Simulation summary

We ran r2SCAN+D4 on SrAgO2 (P4/mmm) (+1.6% uniaxial strain along [001]) and found that its calculated energy band gap is 0.00 eV.